Simulation summary

crystal	space group	functional	imaginary dielectric function ε2 (interband only) at 0.5 eV	imaginary dielectric function ε2 (interband only) at 0.75 eV	imaginary dielectric function ε2 (interband only) at 1 eV	imaginary dielectric function ε2 (interband only) at 1.25 eV	imaginary dielectric function ε2 (interband only) at 1.5 eV	imaginary dielectric function ε2 (interband only) at 2 eV
Mg2PdSn	P4/mmm	r2SCAN	32	42	50	48	28	8.5